Computed values

r²SCAN+U run on monoclinic Fe3O2F4 (space group C2) finished: shear modulus = 54.4 GPa, Young's modulus = 145 GPa, Poisson ratio = 0.33, density = 4.48 g/cm³, hydrostatic bulk modulus = 141 GPa, universal anisotropy index = 1.5
DFT (r2SCAN) run on tetragonal La2Ir3InGa4 (space group P-4m2) finished: shear modulus = 24.6 GPa, Young's modulus = 69.1 GPa, Poisson ratio = 0.41, density = 10.5 g/cm³, hydrostatic bulk modulus = 122 GPa, universal anisotropy index = 1.4
DFT (r2SCAN) run on trigonal MgTiPd2Ga2 (space group P-3m1) finished: shear modulus = 39.2 GPa, Young's modulus = 105 GPa, Poisson ratio = 0.33, density = 7.38 g/cm³, hydrostatic bulk modulus = 95.3 GPa, universal anisotropy index = 1.3
DFT (r2SCAN) run on orthorhombic Zn2PtO4 (space group Imma) finished: shear modulus = 56.8 GPa, Young's modulus = 153 GPa, Poisson ratio = 0.35, density = 8.28 g/cm³, hydrostatic bulk modulus = 168 GPa, universal anisotropy index = 0.47
DFT (r2SCAN) run on tetragonal SrCuNb2O6F (space group I-4m2) finished: shear modulus = 45.4 GPa, Young's modulus = 119 GPa, Poisson ratio = 0.31, density = 5.16 g/cm³, hydrostatic bulk modulus = 89.2 GPa, universal anisotropy index = 0.95
DFT (r2SCAN) run on monoclinic Ti8VBi2 (space group C2/m) finished: shear modulus = 47.9 GPa, Young's modulus = 123 GPa, Poisson ratio = 0.29, density = 7.00 g/cm³, hydrostatic bulk modulus = 94.2 GPa, universal anisotropy index = 0.18
DFT (r2SCAN) run on orthorhombic Ho2Co2Al (space group Immm) finished: shear modulus = 32.7 GPa, Young's modulus = 87.3 GPa, Poisson ratio = 0.34, density = 8.64 g/cm³, hydrostatic bulk modulus = 85.9 GPa, universal anisotropy index = 0.64
DFT (r2SCAN) run on cubic V3Ga (vanadium-gallium) (space group Fm-3m) finished: shear modulus = 72.2 GPa, Young's modulus = 187 GPa, Poisson ratio = 0.29, density = 6.62 g/cm³, hydrostatic bulk modulus = 152 GPa, universal anisotropy index = 0.98; vs lab value: V3Ga (Pm-3n): density 6.64 g/cm³ (x-ray lattice parameters)
DFT (r2SCAN) run on orthorhombic YMgSi3 (space group Cmcm) finished: shear modulus = 28.0 GPa, Young's modulus = 75.1 GPa, Poisson ratio = 0.34, density = 3.44 g/cm³, hydrostatic bulk modulus = 76.1 GPa, universal anisotropy index = 1.9
r²SCAN+U run on tetragonal FeVAsO6 (space group P4_2nm) finished: shear modulus = 126 GPa, Young's modulus = 322 GPa, Poisson ratio = 0.28, density = 5.26 g/cm³, hydrostatic bulk modulus = 237 GPa, universal anisotropy index = 0.91
DFT (r2SCAN) run on tetragonal NbPd4Au3 (space group I4/mmm) finished: shear modulus = 52.4 GPa, Young's modulus = 143 GPa, Poisson ratio = 0.36, density = 14.3 g/cm³, hydrostatic bulk modulus = 176 GPa, universal anisotropy index = 0.61
DFT (r2SCAN) run on Y2AgO4 (space group I4/mmm) finished: shear modulus = 41.5 GPa, Young's modulus = 114 GPa, Poisson ratio = 0.37, density = 6.25 g/cm³, hydrostatic bulk modulus = 140 GPa, universal anisotropy index = 28
r²SCAN+rVV10 run on CaY5Te6 (space group C2/m) finished: shear modulus = 28.5 GPa, Young's modulus = 74.4 GPa, Poisson ratio = 0.31, density = 5.92 g/cm³, hydrostatic bulk modulus = 63.7 GPa, universal anisotropy index = 4.4
DFT (r2SCAN) run on orthorhombic Sc5Sn2Si2 (space group Cmce) finished: shear modulus = 40.6 GPa, Young's modulus = 104 GPa, Poisson ratio = 0.28, density = 4.46 g/cm³, hydrostatic bulk modulus = 78.7 GPa, universal anisotropy index = 0.54
r²SCAN+rVV10 run on orthorhombic Ba2OTe (space group Cmcm) finished: shear modulus = 17.0 GPa, Young's modulus = 44.5 GPa, Poisson ratio = 0.31, density = 5.24 g/cm³, hydrostatic bulk modulus = 37.5 GPa, universal anisotropy index = 1.6
r²SCAN+rVV10 run on rhombohedral Ba3SeF3 (space group R-3) finished: shear modulus = 21.1 GPa, Young's modulus = 54.2 GPa, Poisson ratio = 0.28, density = 4.72 g/cm³, hydrostatic bulk modulus = 41.4 GPa, universal anisotropy index = 0.15